Simulation summary

| formula | space group | case | theory | remark | result |
|---|---|---|---|---|---|
| SnCdO2 | P4mm | - | PBE+D3(BJ) | - | harmonic average of the effective mass of holes over crystal directions 0.688 m₀ |
| Ca2SnTeO6 | C2/m | - | PBE | - | harmonic average of the effective mass of holes over crystal directions 1.100 m₀ |
| ordered Sc0.25In0.25Al0.5N | I-4 | - | revTPSS | doubtful | harmonic average of the effective mass of holes over crystal directions 1.543 m₀ |
| t-zirconia | - | +1.5% shear strain between [001] and [100] | PBE | doubtful | harmonic average of the effective mass of holes over crystal directions 1.524 m₀ |
| Ba2YNbO6 | Fm-3m | +1% biaxial strain in the (111) plane | rev-vdW-DF2 | doubtful: the result may have an error that comes from the set-up or the analysis | harmonic average of the effective mass of holes over crystal directions 1.419 m₀ |
| In2O3 | R-3 | - | r2SCAN | doubtful | harmonic average of the effective mass of holes over crystal directions 1.923 m₀ |
| TiSi2C3 | P3m1 | -2.25% biaxial strain in the (0001) plane, other dimensions held | LDA | - | harmonic average of the effective mass of holes over crystal directions 0.688 m₀; elastic strain energy 19.13 meV per atom; mean in-plane stress (negative in compression) -12.85 GPa |
| PbSi3C4 | Amm2 | - | revPBE+D3(BJ) | - | harmonic average of the effective mass of holes over crystal directions 0.385 m₀ |